First-principles data

According to LAK on r2SCAN geometries, Ge (Fd-3m) with Pb on 3.12% of the Ge sites (1.4×10²¹ cm⁻³) (periodic array of neutral dopants, at the undoped r2SCAN lattice, no spin-orbit coupling, conduction band edge taken at L) (remark: not checked against measurements) has a dopant scattering potential for electrons (rms matrix element times cell volume, between states 1.11 Å⁻¹ apart and 0.03 eV from the band edge) of 5 eV Å³.
At the LAK on r2SCAN geometries level, diamond-cubic Si (Fd-3m) with 3.12% of its atoms replaced by Ge (1.5×10²¹ cm⁻³) (neutral dopants in a periodic supercell, undoped r2SCAN lattice parameters, without SOC) (remark: not checked against measurements) shows a dopant scattering potential for electrons (rms matrix element times cell volume, between states 1.15 Å⁻¹ apart and 0.13 eV from the band edge) of 11 eV Å³.
At the r2SCAN meta-GGA level, SiGe (F-43m) with N on 0.926% of the Si sites (2.2×10²⁰ cm⁻³) (ordered alloy, periodic array of neutral dopants, at the undoped r2SCAN lattice, no spin-orbit coupling) (remark: not checked against measurements) shows a dopant scattering potential for electrons (rms matrix element times cell volume, between states 0.38 Å⁻¹ apart and 0.00 eV from the band edge) of 110 eV Å³.
According to r2SCAN meta-GGA, P63mc 4H-SiC with 1.56% substitution of C by Sn (7.6×10²⁰ cm⁻³) (periodic neutral impurity centers of 3m symmetry, hexagonal site with a first shell of 4 Si, pristine r2SCAN lattice vectors, non-SOC calculation) (remark: not checked against measurements; another form is close in energy, and other methods may prefer it) has a dopant scattering potential for electrons (rms matrix element times cell volume, between states 1.18 Å⁻¹ apart and 0.00 eV from the band edge) of 92 eV Å³.
At the TASK on r2SCAN geometries level, InP:Se (F-43m, N_Se = 6.1×10²⁰ cm⁻³, 3.12% of P sites) (neutral dopant repeated periodically, cell clamped at the dopant-free r2SCAN+rVV10 lattice, SO coupling ignored) (remark: not checked against measurements) shows a dopant scattering potential for electrons (rms matrix element times cell volume, between states 0.93 Å⁻¹ apart and 0.90 eV from the band edge) of 58 eV Å³.
According to r2SCAN meta-GGA, heavily doped Ge (Fd-3m) with As substituting for 0.781% of the host atoms (3.4×10²⁰ cm⁻³) (periodic charge-neutral doping, pristine r2SCAN lattice constants, SOC not included, using the L-valley conduction band edge) (remark: not checked against measurements) has a dopant scattering potential for electrons (rms matrix element times cell volume, between states 0.96 Å⁻¹ apart and 0.02 eV from the band edge) of 140 eV Å³.
At the TASK on r2SCAN geometries level, ZnO:Ga (P6₃mc) with [Ga] = 8.8×10²⁰ cm⁻³ (2.08% of Zn sites) (neutral dopants in a periodic supercell, undoped r2SCAN lattice parameters, without SOC) (remark: not checked against measurements) shows a dopant scattering potential for electrons (rms matrix element times cell volume, between states 0.60 Å⁻¹ apart and 1.05 eV from the band edge) of 49 eV Å³.
According to r2SCAN meta-GGA, Lu-substituted β-Ga₂O₃ (C2/m, Lu on Ga sites, Lu/(Lu+Ga) = 8.33 at.%, 3.2×10²¹ cm⁻³) (neutral dopants periodically arranged on sites with 6-fold oxygen coordination, undoped lattice constants from r2SCAN, SOC omitted) (remark: not checked against measurements) has a dopant scattering potential for electrons (rms matrix element times cell volume, between states 0.87 Å⁻¹ apart and 1.74 eV from the band edge) of 25 eV Å³.
At the r2SCAN meta-GGA level, β-Ga2O3 (C2/m) with La on 4.17% of the Ga sites (1.6×10²¹ cm⁻³) (periodic array of neutral dopants, site beside 6 O, at the undoped r2SCAN lattice, site symmetry m, no spin-orbit coupling) (remark: not checked against measurements) shows a dopant scattering potential for electrons (rms matrix element times cell volume, between states 0.67 Å⁻¹ apart and 1.21 eV from the band edge) of 44 eV Å³.
According to r2SCAN meta-GGA, β-Ga2O3 (C2/m) with Ta on 1.67% of the Ga sites (6.3×10²⁰ cm⁻³) (periodic array of neutral dopants, site beside 6 O, at the undoped r2SCAN lattice, no spin-orbit coupling) (remark: not checked against measurements) has a dopant scattering potential for electrons (rms matrix element times cell volume, between states 0.56 Å⁻¹ apart and 0.92 eV from the band edge) of 7 eV Å³.
At the HSE06 on r2SCAN geometries level, Si-doped InGaZnO₄ (R3m, 11.1% of In sites substituted, 1.4×10²¹ cm⁻³) (non-SOC calculation, crystal with distinct Ga and Zn layers, ordered array of charge-neutral dopants, undoped lattice constants from r2SCAN) (remark: not checked against measurements) shows a dopant scattering potential for electrons (rms matrix element times cell volume, between states 0.73 Å⁻¹ apart and 1.51 eV from the band edge) of 52 eV Å³.
According to HSE06 on r2SCAN geometries, SiGe (F-43m) with P on 3.12% of the Ge sites (7.3×10²⁰ cm⁻³) (ordered alloy, periodic array of neutral dopants, at the undoped r2SCAN lattice, no spin-orbit coupling) (remark: not checked against measurements) has a dopant scattering potential for electrons (rms matrix element times cell volume, between states 0.57 Å⁻¹ apart and 0.04 eV from the band edge) of 9 eV Å³.
According to TASK on r2SCAN geometries, diamond-cubic Ge (Fd-3m) with 3.12% of its atoms replaced by C (1.4×10²¹ cm⁻³) (periodic charge-neutral doping, pristine r2SCAN lattice constants, SOC not included, using the L-valley conduction band edge) (remark: not checked against measurements) has a dopant scattering potential for electrons (rms matrix element times cell volume, between states 1.11 Å⁻¹ apart and 0.03 eV from the band edge) of 78 eV Å³.
At the TASK on r2SCAN geometries level, Hf-doped ZnO (P63mc, 2.78% of Zn sites substituted, 1.2×10²¹ cm⁻³) (neutral dopants in a periodic supercell, undoped r2SCAN lattice parameters, without SOC) (remark: not checked against measurements) shows a dopant scattering potential for electrons (rms matrix element times cell volume, between states 0.60 Å⁻¹ apart and 1.05 eV from the band edge) of 31 eV Å³.
According to r2SCAN meta-GGA, P63mc 4H-SiC with 1.56% substitution of Si by P (7.6×10²⁰ cm⁻³) (dopants: neutral and periodic, site: quasi-cubic, neighbors: 4 C, lattice: undoped r2SCAN, site symmetry: 3m, SOC: off) (remark: not checked against measurements; another form is close in energy, and other methods may prefer it) has a dopant scattering potential for electrons (rms matrix element times cell volume, between states 1.18 Å⁻¹ apart and 0.00 eV from the band edge) of 18 eV Å³.
At the LAK on r2SCAN geometries level, heavily doped Ge (Fd-3m) with Sn substituting for 0.781% of the host atoms (3.4×10²⁰ cm⁻³) (periodic charge-neutral doping, pristine r2SCAN lattice constants, SOC not included, using the L-valley conduction band edge) (remark: not checked against measurements) shows a dopant scattering potential for electrons (rms matrix element times cell volume, between states 0.96 Å⁻¹ apart and 0.02 eV from the band edge) of 51 eV Å³.